{"compound": "Ge2Sn3", "space_group": "R3m, #160", "method": "PET-OMAD-S (machine-learned potential)", "cell volume per atom [Å3/atom]": 29.8}
{"compound": "CSi7", "space_group": "Pmm2, #25", "system": "-1.6% strain applied along the [100] axis", "method": "r²SCAN", "cell parameter a [Å]": 3.577, "lattice parameter b [Å]": 7.362, "lattice parameter c [Å]": 5.191, "mass density [g/cm3]": 2.534, "avg. NN distance rNN [Å]": 2.133, "distance from silicon to the closest atom in its first coordination shell [Å]": 1.937}
{"compound": "Mn-Al compound MnAl", "space_group": "Pm-3m, #221", "system": "+2% equibiaxial strain in (111), other strain components zero", "method": "r²SCAN", "lowest zone-centre optic mode frequency (negative when imaginary) [cm⁻¹]": 280.9}
{"compound": "chalcopyrite CuTe2Tl", "method": "SCAN+rVV10", "remark": "doubtful: it includes the strain energy of another functional's geometry", "E_f [eV/atom]": -0.10, "measured": "CuTe2Tl (phase not stated): formation enthalpy -72.6 kJ/mol (298 K, EMF)"}
{"compound": "molybdenum boride (MoB3)", "space_group": "R-3m, #166", "method": "PBEsol+DMFT", "max. long-lived d moment (PM state) [Bohr magnetons]": 0.029, "max. instantaneous d moment [Bohr magnetons]": 1.714, "mass enhancement m*/m": 1.044}
{"compound": "Ag2ZnSiS4", "space_group": "I-4", "system": "+1.6% uniaxial strain along [110], other dimensions held", "method": "GGA-PBEsol", "lowest zone-centre optic mode frequency (negative when imaginary) [cm⁻¹]": 33.00}
{"compound": "Sr2Mg2Au2SiGe3", "space_group": "C2", "method": "GGA-PBEsol", "E_f [eV/atom]": -0.56}
{"compound": "BrCl3Cs2I2Pb2", "space_group": "Amm2, #38", "system": "sheared by +5.4% between the [100] and [001] axes", "method": "DFT-LDA", "energy relative to the unstrained structure [meV/atom]": 0.659, "τ_shear [GPa]": 0.161}
{"compound": "Au4BrClCs6", "space_group": "I4/mmm, #139", "method": "HSE", "remark": "doubtful: it includes the strain energy of another functional's geometry", "energy relative to the composition-weighted average of Cs3Au2Br and Cs3Au2Cl in their P4/mmm forms [meV/atom]": 1.446}
{"compound": "gamma′-GaSe", "method": "HSE06+D3", "calculated direct band gap [eV]": 1.760, "measured": "GaSe (phase not stated): smallest direct gap 2.11 eV (77 K, at zone centre, electroreflectance)"}
{"compound": "Th3As4", "space_group": "R-3m", "method": "DFT-LDA", "D(E) averaged from about 0.2 eV below to about 0.2 eV above EF [states/eV per atom]": 0.347}
{"compound": "indium aluminum nitride (InAl2N3)", "space_group": "P3m1, #156", "system": "-3% strain applied along the [0001] axis", "method": "GLLB-SC", "calculated direct band gap [eV]": 2.658}